wurtzite CoO(0001) with 5.7 bridging OH per nm² (a model of cobalt's native oxide), full inhibitor layer of butanethiol (bound by BuSH + OH* → C4H9S* + H2O), 1.40 nm² cell, 5.7 molecules per nm² / r²SCAN+rVV10 / mean d(S-Co) of the bonds to the surface 2.33 Å / average Bader charge on each molecule's largest adsorbed fragment -0.50 e / difference in cell dipole moment, inhibited minus uninhibited surface (positive if its positive end points outward) 0.23 e Å